Compound, System, Functional, Remark, Result
H/Si₀.₅Ge₀.₅(100)-(2×1) at a coverage of one H on each dimer atom, "etch step (*Ge)2(*GeH)Si(OH) + H2O(g) → (*Ge)2Si(OH)2 + *GeH2 (H2O breaking the Si-Ge dimer bond), at the Si atom initially bonded to one O (1.66 Å) and three Ge (2.39, 2.39, 2.46 Å), 2.46 Å bond cleaved, 1.22 nm² surface cell", HSE06-D3(BJ)//r²SCAN+rVV10 with a ωB97M-V cluster correction, not checked against measurements; one random arrangement of the alloy, reactant adsorption energy (negative if bound) -0.42 eV; product energy relative to the separated reactants -1.04 eV
silicon (100)-(2×1) with a single hydrogen on each dimer atom, "etch step (*Si)2(*SiH)SiCl + Cl2(g) → (*Si)2SiCl2 + *SiHCl (Cl2 breaking the Si-Si dimer bond), periodic surface cell, 1.18 nm² in area", HSE06-D3(BJ)//r²SCAN+rVV10, not checked against measurements, adsorption energy before reaction (negative if bound) -0.30 eV; reaction energy relative to the separated reactants -3.41 eV
amorphous SiO2 with 4.1 OH per nm², "etch step (*O)SiF3 + H2O(g) → *OH + SiF3(OH)(g) (H2O breaking the last Si-O back bond; once the site has reacted with 1 HF), at a site where one Si atom starts bonded to F at 1.56, F at 1.57, F at 1.57, O at 1.59 Å, 1.45 nm² cell", RPBE//r²SCAN+rVV10, "not checked against measurements; one patch of a glass that a learned potential made; one site of one small amorphous model; the surface is metastable, as it has a lower form", "adsorption energy before reaction (negative if bound) -0.42 eV; reaction energy at infinite separation of both reactants and products -0.11 eV; reaction energy from the separated reactants to the separated products, at the best site found -0.19 eV; energy of reaction from the isolated reactants to the adsorbed products, without desorption -0.35 eV; energy change on desorption of the gaseous product 0.24 eV"
amorphous HfO₂ with 6.7 F/nm², "ligand transfer F* + Hacac → acac* + HF, which hands acac to a top Hf atom (originally bonded to 5 F and 1 O), periodic surface cell, 1.19 nm² in area", HSE06-D3(BJ)//r²SCAN+rVV10, "not checked against measurements; one patch of a glass that a learned potential made; the surface is metastable, as it has a lower form", "adsorption energy before reaction (negative if bound) -1.62 eV; energy of reaction from the isolated reactants to the adsorbed products, without desorption -0.73 eV; energy of reaction from isolated reactants to desorbed products, with the surface in its most stable structure found -0.48 eV"